We ran AFQMC on cohesion (with the RPA's size correction) on Rb2HgSnSe4 [#121] and found that its atomisation energy per atom calculated with AFQMC is 2.86 eV atom⁻¹ and its correlation share of E_coh is 45 %.
We ran AFQMC on cohesion (with the RPA's size correction) on SrGeTeO6 [#149] and found that its atomisation energy per atom calculated with AFQMC is 4.72 eV atom⁻¹ and its correlation share of E_coh is 47 %.
We ran AFQMC on cohesion (with the RPA's size correction) on CuZn2InSe4 [I-42m] and found that its atomisation energy per atom calculated with AFQMC is 3.156 eV atom⁻¹ and its correlation share of E_coh is 43 %.
When rutile SnO2 is calculated with AFQMC on cohesion (with the RPA's size correction), the atomisation energy per atom calculated with AFQMC is 4.89 eV atom⁻¹ and the correlation share of E_coh is 45 %. As measured, it has a cohesive energy of 1381.1 kJ/mol (enthalpy of atomisation at 298.15 K).
We ran AFQMC on cohesion (with the RPA's size correction) on KCaAsO4 [#63] and found that its atomisation energy per atom calculated with AFQMC is 4.724 eV atom⁻¹ and its correlation share of E_coh is 41 %.
We ran AFQMC on cohesion (with the RPA's size correction) on Sr3AsN [#221] and found that its atomisation energy per atom calculated with AFQMC is 3.549 eV atom⁻¹ and its correlation share of E_coh is 47 %.
We ran AFQMC on cohesion (with the RPA's size correction) on fluorite-type RaF2 and found that its atomisation energy per atom calculated with AFQMC is 5.111 eV atom⁻¹ and its correlation share of E_coh is 26 %.
We ran AFQMC on cohesion (with the RPA's size correction) on wurtzite GaP and found that its atomisation energy per atom calculated with AFQMC is 3.75 eV atom⁻¹ and its correlation share of E_coh is 45.7 %. Experiment gives GaP (F-43m) a cohesive energy of 165.6 kcal/mol, or 3.591 eV per atom (298 K).
When anti-K2NiF4-type Ba4Bi2O is calculated with AFQMC on cohesion (with the RPA's size correction), the atomisation energy per atom calculated with AFQMC is 3.84 eV atom⁻¹ and the correlation share of E_coh is 41.9 %.
When CsAg2Cl3 [Immm] is calculated with AFQMC on cohesion (with the RPA's size correction), the atomisation energy per atom calculated with AFQMC is 2.98 eV atom⁻¹ and the correlation share of E_coh is 34 %.
We ran AFQMC on cohesion (with the RPA's size correction) on HgAl2Sb2O7 [#155] and found that its atomisation energy per atom calculated with AFQMC is 4.65 eV atom⁻¹ and its correlation share of E_coh is 42.2 %.
When Cs2SiO2S [#12] is calculated with AFQMC on cohesion (with the RPA's size correction), the atomisation energy per atom calculated with AFQMC is 4.61 eV atom⁻¹ and the correlation share of E_coh is 35 %.
When WZ GaAs is calculated with AFQMC on cohesion (with the RPA's size correction), the atomisation energy per atom calculated with AFQMC is 3.387 eV atom⁻¹ and the correlation share of E_coh is 49 %. Experimentally, GaAs (ZnS type, F-43m) has a cohesive energy of 146 kcal/mol (atomization enthalpy at 298 K, thermochemical cycle).
When NaInO2 [#166] is calculated with AFQMC on cohesion (with the RPA's size correction), the atomisation energy per atom calculated with AFQMC is 4.23 eV atom⁻¹ and the correlation share of E_coh is 43.2 %.
When CdBeGe2N4 [#82] is calculated with AFQMC on cohesion (with the RPA's size correction), the atomisation energy per atom calculated with AFQMC is 4.341 eV atom⁻¹ and the correlation share of E_coh is 50 %.
When CaCu2S2 [P-3m1] is calculated with AFQMC on cohesion (with the RPA's size correction), the atomisation energy per atom calculated with AFQMC is 4.08 eV atom⁻¹ and the correlation share of E_coh is 41 %.